Simulation summary

[DFT-HSE06] polar Pca2₁ phase of Hf0.5Zr0.5O2 with 3.12 cat.% Ba and compensating vacancies on 1.56% of O sites, 0 GPa, Zr16Hf15BaO63 quasirandom supercell, single configuration, single domain, 1-axis on the long axis, 3-axis on the polarization vector as defined from cubic fluorite (remark: not checked against measurements): piezoelectric charge coefficient (d33) = -1.5 pm/V, piezoelectric charge coefficient (d31) = -4.3 pm/V, piezoelectric charge coefficient (d32) = -2.7 pm/V, piezoelectric charge coefficient (d15) = -4.4 pm/V, piezoelectric charge coefficient (d24) = 5.6 pm/V, piezoelectric strain coefficient d33,f of a laterally clamped film, along c = -3.50 pm/V
[optB88-vdW//rev-vdW-DF2] surface reaction Si2H6_ads → SiH3SiH2_ads + H_ads on Mo(110) with 8.9 × 10¹⁴ cm⁻² of preadsorbed Cl, supercell area of 1.12 nm² (remark: the same calculation in rev-vdW-DF2 missed its lab check on clean surfaces' barriers; an adsorbed state may be short-lived; the layer rearranges into a higher form than its reference, and a lower one may exist; the barrier may be far too high, as the top wasn't joined to the reactant; getting through the layer probably has a higher barrier; no saddle, as the path falls straight to the products): E_max(proposed path) − E(adsorbed reactant) = 0.85 eV
[HSE06 on r2SCAN geometries] low-density amorphous InGaZnO4 (5.53 g/cm³), Zn atom (bonded to 4 O; 3.35 Å from the defect) at an O vacancy (charge 0; the missing O was bonded to 3 In and 1 Ga; nearest metals In at 2.2 Å, Ga at 2.2 Å, In at 2.4 Å, In at 2.8 Å and In at 3.0 Å) (remark: such values missed their lab check; a learned potential made the glass): nuclear quadrupole coupling constant C_Q of ⁶⁷Zn = 22.5 MHz
[rev-vdW-DF2] elementary step SiI3CH2CHCH2* → CH2CHCH2* + SiI3* on NiSi(111) with mixed Ni/Si termination (remark: this method missed its lab check): activation energy from the adsorbed reactant = 1.28 eV, saddle-point energy with respect to the gaseous reactant = -0.65 eV
[ωB97X-D3(BJ)] transition state of the gas-phase oxygen transfer MoCp2 + N2O → MoOCp2 + N2, along the singlet reaction coordinate (remark: spin-contaminated): magnitude of the net spin population on the first reactant's atoms = 0.11
[PBEsol ΔSCF on r2SCAN+rVV10 geometries] clean C54-TiSi2(001), surface Ti atom (bonded to H and 8 Si, and to C and Al of the adsorbate; 0.1 Å above the adsorbate-free surface's top heavy atom) beside reacted AlMe2Cl (inserted into a surface bond), surface coverage 0.64 nm⁻² (remark: its lab check passed, but had no case like this; the thin slab distorts; the surface is metastable, as it has a lower form; its calibration, in a metal, may not carry over; other products may be lower): Ti 2p3/2 BE (vs. EF, one-point calibration to experiment) = 453.99 eV
[LAK on r2SCAN geometries] amorphous In-Ga-Zn oxide (In:Ga:Zn = 10:1:1), In atom (bonded to 5 O at 2.08 to 2.22 Å), defect-free, quenched sample 3 (remark: such values missed their lab check, which had only other elements; a learned potential made the glass): ¹¹⁵In quadrupolar coupling constant C_Q = 124 MHz
[LAK on r2SCAN geometries] amorphous InGaZnO_x (In/Ga/Zn molar ratio 2/1/1), O atom (bonded to 1 In, 2 Ga and 1 Zn; 3.55 Å from the defect) at interstitial H (charge -1; as a hydroxyl; nearest metals In at 2.5 Å, Zn at 2.6 Å, Ga at 2.6 Å, In at 2.6 Å and In at 3.0 Å) (remark: such values missed their lab check; a learned potential made the glass; it may ionize in a larger cell; metals trap two of the electrons, and in HSE06 such forms are almost never as stable as charge +1; includes a lasting rearrangement of the glass): ¹⁷O NMR quadrupolar coupling parameter C_Q = 3.14 MHz
[r2SCAN on r2SCAN+rVV10 geometries] Si(100)-(2×1), with one Cl on each dimer atom, Hf atom (in F4Hf; bonded to 4 F, and to Cl of the surface) of reacted HfF4 (turned into ClF4Hf (with Cl from the slab, on Si)), coverage 0.85 per nm² (remark: other products may be lower): net Bader charge of the hafnium atom in the ground state = 2.63 e
[DD-RSH-CAM] monoclinic GaAl7N8 (Cm), Si-for-N substitution, ordered alloy, 2a site coordinated by 3 Al and 1 Ga at an average distance of 1.91 Å (remark: this charge state isn't settled): minimum Si–N interatomic distance in charge state +5 = 1.82 Å, silicon displacement from the lattice site in the +5 charge state = 1.62 Å, minimum Si–N interatomic distance in charge state +3 = 1.85 Å, silicon displacement from the lattice site in the +3 charge state = 1.49 Å, minimum Si–Al interatomic distance in charge state +2 = 2.37 Å, silicon displacement from the lattice site in the +2 charge state = 0.15 Å
[ωB97X-D3(BJ)] gaseous Ti(NH2)(NMe2)⁺, doublet, cation of: amido(dimethylamido)titanium: ZPE correction = 2.912 eV
[DFT-PBEsol] α-cristobalite SiO2(101) slab bearing 4.9 single silanols (≡Si-OH) per square nanometer of surface, band of the O-H stretch of OH bonded to Si (2 modes per cell) at the reacting site before the step O-H* + InMe3 → O-InMe2* + CH4, 1.6 nm² surface cell (remark: not checked against measurements): IR intensity per cell with the field normal to the surface = 3.4 km/mol
[r2SCAN+rVV10] polar orthorhombic (Pca21) ZrO2 with Sc on 6.25% of the cation sites and compensating vacancies on 1.56% of the O sites, clamped to the polar phase's (001) plane at +1% biaxial strain, in its own lowest orientation, one quasi-random Zr30Sc2O63 cell: effective coordination number of Sc = 6.2, mean bond length around Sc = 2.142 Å, effective coordination number of Zr = 6.6, mean bond length around Zr = 2.146 Å, effective coordination number of O = 3.4, mean bond length around O = 2.145 Å
[DFT-r2SCAN] monoclinic zirconium(IV) oxide (P21/c), As-for-Zr substitution, charge state +1: avg. Bader charge (2 O sites, 1.8 Å from defect center) = -1.25 e, avg. Bader charge (3 O sites, 1.9 Å from defect center) = -1.26 e, atoms-in-molecules (AIM) charge of one oxygen atom 2.1 Å from the defect's center = -1.29 e, atoms-in-molecules (AIM) charge of one oxygen atom 3.0 Å from the defect's center = -1.28 e, atoms-in-molecules (AIM) charge of one zirconium atom 3.2 Å from the defect's center = 2.66 e, atoms-in-molecules (AIM) charge of one zirconium atom 3.3 Å from the defect's center = 2.67 e
[r2SCAN-D4/SMD//B3LYP-D4] the aqueous cleavage of the Si-O bond of Si(OSiH3)2F-OSiH3 (a cluster model of SiO2) by HF with HCl, 3 further explicit waters, etchant at 1 mol/L, its parts already together, associative path (remark: this method missed its lab check; in ωB97M-V/SMD it lies below a neighboring minimum, so is no barrier from that side): relative Gibbs energy of TS3 (Si-O scission, 25 °C, separated reactants = 0) = 50.7 kJ mol⁻¹
[HSE06-D3(BJ)//r2SCAN+rVV10] (100)-oriented β-ZrF4 surface, reaction Zr* + 4 F* + NH3(g) → Zr vacancy + ZrF3(NH2)(g) + HF(g) at a top Zr atom (originally bonded to 6 F), 1.54 nm² supercell (remark: r2SCAN+rVV10 missed its lab check on which materials etch): energy of the overall reaction per atom removed = 4.28 eV
[r2SCAN+rVV10] H-containing amorphous SiOCN (11 at.% H, simulated as Si40O40N18C10H14), one Kr atom, bottleneck ring of one model cell (9 Si, 6 N, 3 O), center-to-nearest-atom distance 1.64 Å in the undisturbed glass, minimum contact distance 2.42 Å (Kr···H) (remark: not checked against measurements; the glass is a bond-switching model): gas permeation barrier, taken as the maximum insertion energy along the easiest path through the glass with respect to the free gas = 1.52 eV, diffusion energy barrier ΔE_diff (top of the easiest pathway through the glass, with the lowest-energy site as zero) = 1.86 eV, ΔE_ZPE for the barrier to permeation = 0.02 eV
[transition-state theory on rev-vdW-DF2//r2SCAN+rVV10] clean (0001) surface of ruthenium, reaction Ru(tmm)(CO)3 → Ru(tmm)(CO)2* + CO* (Ru(tmm)(CO)3 = tricarbonyl(trimethylenemethane)ruthenium) at a full inhibitor layer of methanesulfonic acid (bound by MeSO3H → CH3SO3* + ½ H2; 5.7 per nm²), less one molecule per cell,, at a gas pressure of 10 Pa, in a 1.57 nm² simulation cell (remark: not checked against measurements; a structure isn't fully relaxed; a surface atom is drawn up, over an unknown barrier; from a constrained structure, not a true saddle; the final products' energy is unknown; the inhibitors move aside, over an unknown barrier; with estimated vibrations): log10 of net reaction events per site per second at 150 °C, disregarding competing reactions = -43.2, log10 of net reaction events per site per second at 250 °C, disregarding competing reactions = -35.2, log10 of net reaction events per site per second at 350 °C, disregarding competing reactions = -29.7
[r2SCAN+rVV10] HfF4 (100), reaction Hf(PMe3)2* + 4 F* → Hf vacancy + HfF4(PMe3)2(g) at a top Hf atom (originally bonded to 6 F), 1.52 nm² supercell (remark: not checked against measurements; a state may be metastable): desorption energy of the volatile etch product = 4.14 eV
[harmonic free energies on RPBE//rev-vdW-DF2] F-covered Ti5Si3(0001) surface with Si/Ti termination (atomic F adlayer), supercell area of 1.44 nm² (remark: not checked against measurements; rough, and ignores reactions; a lower bound, as no denser layer was counted): θeq at 200 °C and 10 Pa F2 = 18.1 per nm², θeq at 300 °C and 10 Pa F2 = 18.1 per nm², θeq at 400 °C and 10 Pa F2 = 18.1 per nm²
[ωB97M-V//PBE0-D3(BJ)] the gas-phase reaction SiH3OCH(CH2N(CH3)2)(CH3) → SiHOCH(CH2N(CH3)2)(CH3) + H2 (remark: not checked against measurements): ΔH_298K of reaction = 115.1 kJ mol⁻¹
[DFT (LDA)] superlattice of alternating (110) layers of rock-salt MgO and CaO, 1 and 1 cation planes in turn, stress-free, space group P4/mmm, pseudocubic axes a ≤ b, single domain at 0 K and fixed strain (remark: not checked against measurements; r2SCAN+rVV10 misses the rise in permittivity seen in real (Be,Mg)O films): out-of-plane εr between E = ±1 MV/cm = 29.0, polarization change ΔP⊥ under 1 MV/cm applied normal to the layers = 2.48 μC/cm², dielectric energy density under a field of 1 MV/cm applied normal to the layers = 1.24 J/cm³
[CCSD(T)//ωB97X-D3(BJ)] gas-phase dissociative ionization e⁻ + AlMe(SiH3) → Al(SiH3) + CH3⁺ + 2 e⁻ (remark: not checked against measurements): thermochemical onset at 0 K = 11.82 eV
[B3LYP-D4/C-PCM with no outer waters] [SbCl(OH)2] in aqueous solution, trigonal-pyramidal geometry, singlet state: maximum harmonic frequency ω_max = 3747 cm^-1